Calculated properties

vdW-DF-C09 gives the Co2MnTa(110) surface (Fm-3m) (8.3 Å film) a net magnetic moment of 1.18 μB/atom.